Simulation summary

[DFT-PBEsol] tetragonal WSi2 [I4/mmm], (110) surface, 4.5 Å film (remark: doubtful: it includes the strain energy of another functional's geometry): surface energy = 2.50 J/m2
[DFT-r2SCAN] PtHgPb₄ [I422], (100) surface, 15.1 Å film (remark: doubtful: it includes the strain energy of another functional's geometry): surface energy = 0.35 J/m2